Simulation summary

At the PBEsol level, GeSiO4 (space group Cmmm) (+0.75% uniaxial strain along [100]) (remark: without LO-TO splitting) shows a top zone-centre optical mode of 865 cm⁻¹.
According to BLYP, AlB2-type MoB2 (biaxially strained by -2% in the (0001) plane) (remark: without LO-TO splitting) has a top zone-centre optical mode of 865 cm⁻¹.